Calculated properties

DFT-r2SCAN run on amorphous oxide of In and Ga in the atomic ratio 1:5, O atom (bonded to 1 In and 2 Ga; 3.99 Å from the defect) at interstitial H (charge -1; as H on metal; nearest metals Ga at 1.5 Å, Ga at 2.6 Å, Ga at 2.7 Å, In at 2.8 Å and Ga at 3.1 Å) (remark: not checked against measurements; a learned potential made the glass; usually not the lowest form at this charge; includes a lasting rearrangement of the glass; without the cell's charged background, about 0.2 eV higher per unit of positive charge; with the core hole its sign may differ) finished: initial-state chemical shift of the O 1s binding energy from its mean in the defect-free film = -0.49 eV, defect-induced initial-state shift in the O 1s binding energy of the same atom = -0.20 eV